Formula, Symmetry, Method, Bulk modulus [GPa]
tetragonal Eu3IBrF4, "I4mm, No. 107", r2SCAN+rVV10, 41
cubic K2CsSb, "Fm-3m, No. 225", r2SCAN+rVV10, 16
WBeB, P63/mmc, DFT-PBE, 274
LaTh2PS4, Pmc21, DFT-r2SCAN, 80
SrAlGe, P63/mmc, DFT-r2SCAN, 52
KSnBi, P63mc, r2SCAN+rVV10, 23
rhombohedral Al4Nb4Zr2C9, "R-3m, No. 166", DFT-r2SCAN, 238
orthorhombic BeB2C2, "Pnma, No. 62", DFT-r2SCAN, 192